Task: estimate the r2SCAN+D3(BJ) result for S<sub>3</sub>Sb<sub>4</sub>Se<sub>2</sub>Te (P3m1, no. 156) (-1.5% uniaxial strain along [1-100]).
Answer: volume 27 Å³ per atom

Q: What does DFT-PBEsol give for HfPd<sub>8</sub> (I4/mmm, no. 139)?
A: The formation energy is -0.4 eV per atom.

Q: What does vdW-DF3-opt2 give for Nb11Mo (Cmmm)?
A: The computed band gap is 0.0 eV.

Q: What does DFT-HSE06 give for Cd<sub>5</sub>MgSe<sub>6</sub> (C222, no. 21)?
A: The volume is 29 Å³ per atom.

Q: What does DFT-r2SCAN give for Rh3Ni3Ru2Al8 (P4/mmm)?
A: The density is 7.375 g/cm³, the mean distance to the nearest neighbour is 2.540 Å, the lattice constant a is 4.138 Å, the lattice constant c is 11.87 Å and the mean distance from the Ru site to its 8 nearest neighbours is 2.537 Å.

Task: estimate the SG4 result for rock-salt AsGa.
Answer: formation energy -0.1 eV per atom
When AsGa (F-43m) is measured, the formation enthalpy is -71 kJ/mol (298 K).

Q: What does DFT-PBEsol give for Ge<sub>2</sub>Pb<sub>5</sub>Sn<sub>3</sub> (Imm2, no. 44) (+1% biaxial strain in the (010) plane)?
A: The volume is 36 Å³ per atom.

Task: estimate the DFT-PBEsol result for PdCo7Ge4 (P-3m1).
Answer: density 9.719 g/cm³, mean distance to the nearest neighbour 2.356 Å, lattice constant a 3.970 Å, lattice constant c 10.13 Å and mean distance from the Co site to its first shell of neighbours 2.549 Å

Q: What does DFT-PBEsol give for Bi<sub>3</sub>CsMg<sub>4</sub> (P4/mmm, no. 123)?
A: The mean electron effective mass is 0.34 electron masses.

Task: estimate the DFT (LDA) result for GeMnRhRu (F-43m, no. 216) (-1% biaxial strain in the (001) plane).
Answer: net magnetic moment 1.0 μB per atom

Q: What does DFT-HSE06 give for LiNbPt<sub>2</sub> (P4/mmm, no. 123) (+2% biaxial strain in the (001) plane, other dimensions held)?
A: The computed band gap is 0.0 eV.

Task: estimate the BLYP result for Nb2Mn3Al (P4/mmm) (on the lattice of V2Mn3Al).
Answer: density of states within about 0.2 eV of the Fermi level 0.976 states/eV per atom, spin polarisation near the Fermi level -61.15 % and largest spin moment on one atom 1.000 μB

Task: estimate the DFT-HSE06 result for Ag₂HgGeO₄ (Aem2, No. 39).
Answer: computed band gap 0.6 eV

Q: What does BEEF-vdW give for Ba<sub>4</sub>CuLi<sub>3</sub>Pd<sub>4</sub>Zn<sub>4</sub> (R3m, no. 160)?
A: The volume is 25 Å³ per atom.

Task: estimate the DFT-PBEsol result for Co<sub>2</sub>Cr<sub>3</sub>Fe<sub>2</sub> (Cm, no. 8).
Answer: density of states within about 0.2 eV of the Fermi level 1.191 states/eV per atom, spin polarisation near the Fermi level -11.69 % and largest spin moment on one atom 2.144 μB

Task: estimate the DFT-r2SCAN result for Fe<sub>5</sub>Si (P-62m, no. 189) (+1% biaxial strain in the (0001) plane).
Answer: density of states within about 0.2 eV of the Fermi level 0.753 states/eV per atom, spin polarisation near the Fermi level -58.04 % and largest spin moment on one atom 2.707 μB